DFT results

With r2SCAN+rVV10 shifted to the HSE06 gap, we obtain for K2Cd2SeS2 (space group No. 12) a calculated offset of the absorption onset above the band gap of 0.41 eV, a direct absorption edge (α = 10 μm⁻¹) of 3.42 eV, a linear absorption coefficient (direct transitions, 589 nm) of 0.92 per μm and an ideal solar conversion efficiency of a 0.5 micron thick PV cell without phonon-assisted absorption of 17.4 %.
Calculations on In2HfTeO8 (space group No. 65) with r2SCAN yield a CBM effective mass of 0.35 mₑ.
Calculations on CaLa2Fe3O9 (space group No. 62) with HSE06 yield a maximum magnitude of the atomic-sphere moment μ(Fe) of 3.96 μB.
Calculations on MnGa2PoO8 (space group No. 65) with r2SCAN yield a minimum Mn–O interatomic distance of 1.90 Å, a minimum Ga–O interatomic distance of 1.92 Å and a minimum Po–O interatomic distance of 2.02 Å.
With r2SCAN, we obtain for SrNi2Bi2 (space group P21/m) a minimum Ni–Bi interatomic distance of 2.61 Å and a minimum Sr–Ni interatomic distance of 3.14 Å.
Calculations on RbTl2MnBr6 (space group P1) with r2SCAN+U+rVV10 shifted to the HSE06 gap yield a long-wavelength limit of the optical refractive index n_∞ of 2.31, an electronic dielectric constant of 5.31, a n(589 nm) of 2.02, a long-wavelength birefringence of 0.348, a birefringence Δn at 589 nm of 0.361 and a direct absorption edge (α = 1 μm⁻¹) of 0.91 eV.
Calculations on Sn-119 Moessbauer spectrometry of Mg2NiSn2 (space group No. 12) with r2SCAN yield a mean isomer shift δ with respect to CaSnO3 or SnO2 of 1.88 mm/s.
Calculations on Ca2YMg6 (space group No. 191) with r2SCAN yield a shear modulus G of 20.1 GPa, a Young's modulus of 49.9 GPa, a Poisson ratio (ν) of 0.24, a calculated density of 2.07 g/cm³, a hydrostatic bulk modulus of 31.4 GPa and a Ranganathan–Ostoja-Starzewski anisotropy index of 0.50.